{"compound": "gas-phase reaction SbH2Cl → SbH + HCl", "method": "CCSD(T)//PBE0-D3(BJ)", "remark": "not checked against measurements", "reaction enthalpy at 298 K [kJ/mol]": 137.5}
{"compound": "gas-phase reaction Zr(NMe2)3(NEtMe) → ZrH(NMe2)3 + MeN=CHMe", "method": "ωB97M-V//PBE0-D3(BJ)", "remark": "not checked against measurements", "reaction enthalpy at 298 K [kJ/mol]": 169.6, "Gibbs energy of reaction at 298 K and 1 bar [kJ/mol]": 119, "Gibbs energy of reaction at 500 K and 1 bar [kJ/mol]": 82, "Gibbs energy of reaction at 700 K and 1 bar [kJ/mol]": 45}